DFT results

With r²SCAN, we obtain for an O atom (bonded to 1 In and 2 Ga; 3.91 Å from the defect) at interstitial H (charge +1; as a hydroxyl; nearest metals Ga at 2.5 Å, In at 2.7 Å, Zn at 3.0 Å, In at 3.2 Å and Ga at 3.6 Å) in a-InGaZnO4 (cooling rate 270 K/ps) (remark: such values missed their lab check; a learned potential made the glass) a ¹⁷O NMR quadrupolar coupling parameter C_Q of 4.89 MHz and an EFG asymmetry parameter η of 0.54.